Calculated properties

compound & symmetry & case & theory & remark & result \\
\hline
B4N3P & R-3m & - & HSE06@PBE & - & calculated VBM–CBM gap 3.6 eV \\
cubic Rb$_{4}$SeS$_{4}$ & No. 215 & - & HSE06@PBE & - & calculated VBM–CBM gap 1.9 eV \\
β-antimony tetroxide & No. 15 & - & GGA-PBEsol & - & separation of the closest pair of atoms 1.993 angstrom \\
rhombohedral Hf$_{3}$Ge$_{3}$N$_{8}$ & No. 146 & sulfur-on-nitrogen substitution (next to 3 Ge), 1 in every 16 substituted & GGA-PBE & - & lattice constant a 10.47 angstrom; c lattice constant 6.327 angstrom; doped-site bond distance d$_{avg}$, averaged over the 3 nearest neighbours 2.423 angstrom; ΔV$_{atom}$/V$_{atom}$ 4.953 % \\
monoclinic Sc$_{2}$InN$_{3}$ (scandium indium nitride) & No. 11 & - & GGA-PBEsol & - & volume 12 A^3/atom \\
trigonal WMo$_{3}$Se$_{2}$Te$_{6}$ & No. 156 & scandium-on-tungsten substitution, 1 in every 4 substituted & PET-OMat-S (machine-learned potential) & doubtful: it includes the strain energy of another functional's geometry & energy of substitution -1.2 eV \\
orthorhombic Li$_{2}$Mg intermetallic & No. 63 & - & GGA-PBEsol & - & average DOS within approximately ±0.4 eV of the Fermi level 0.477 states/eV per atom \\
orthorhombic GeSiO$_{4}$ & No. 65 & tin-on-germanium substitution, 1 in every 4 substituted & AM05 & - & calculated largest energy gap near the Fermi level 2.154 eV; calculated energy separation between the highest filled and lowest empty states 2.154 eV \\
wurtzite magnesium telluride & - & arsenic-on-tellurium substitution, 1 in every 18 substituted & MACE-MPA-0 (machine-learned potential) & - & energy of substitution 0.9 eV \\
monoclinic Mg$_{4}$ZnO$_{5}$ (magnesium zinc oxide) & No. 12 & (100)-oriented surface, film thickness 12.9 Å & GGA-PBEsol & - & ionization potential 4.3 eV \\
Fe2CoNi & P4/mmm & (110) surface, 4.0 Å film & PET-OMat-S (machine-learned potential) & - & E$_{surf}$ 2.0 J m-2 \\
monoclinic In$_{3}$PAsSb (010) surface & No. 8 & film thickness 6.5 Å & GGA-PBEsol & - & EA 4.6 eV \\